When an In atom (neighbours O at 2.06, 2.08, 2.11, 2.14 and 2.17 Å; nearest metal Ga at 3.07 Å; 3.7 Å from the defect) at an O vacancy (charge +1; the missing O was bonded to 1 In, 2 Ga and 1 Zn; nearest metals Ga at 1.8 Å, Zn at 2.1 Å, In at 2.3 Å, Ga at 2.3 Å and Ga at 3.4 Å) in amorphous InGaZnO4 is calculated with r²SCAN (remark: not checked against measurements; a learned potential made the glass; it may ionize in a larger cell; this method's Ga and In couplings were 30 to 70% too small in two measured radicals; the isotropic part lacks core polarization; this form is never the stable one in HSE06), the A_iso(¹¹⁵In) is 80.6 MHz, the ¹¹⁵In hyperfine coupling tensor principal component (smallest in magnitude) is 80.1 MHz, the principal hyperfine parameter A_ii of ¹¹⁵In (second largest in magnitude) is 80.4 MHz and the largest-magnitude eigenvalue of the In-115 hyperfine matrix is 81.2 MHz.